DFT results

## Ba8Mn8O21 (space group Pm)
HSE results
computed band gap: 2.54 eV

## cotunnite-type CaH2
HSE results
computed band gap: 4.05 eV

## Na2CoGaO4 (space group Pc)
HSE results
computed band gap: 3.25 eV

## GaTeCl (space group Pnnm)
HSE results
computed band gap: 2.93 eV

## Lu6WO12 (space group R-3)
HSE results
computed band gap: 4.34 eV

## Tl2MoF5 (space group C2/c)
HSE results
computed band gap: 2.66 eV

## CaRh (space group Pm-3m)
r²SCAN results
computed band gap: 0.00 eV

## IrVI6 (space group P-31m)
r2SCAN+D4 results
computed band gap: 0.54 eV

## Zn2V3O8 (space group P63mc)
HSE results
computed band gap: 2.38 eV

## Ba5OS4 (space group I4)
HSE results
computed band gap: 3.25 eV

## Ba2Ca(PO4)2 (space group C2/m)
HSE results
computed band gap: 5.55 eV

## La2PtSi3 (space group P6/mmm)
r²SCAN results
computed band gap: 0.00 eV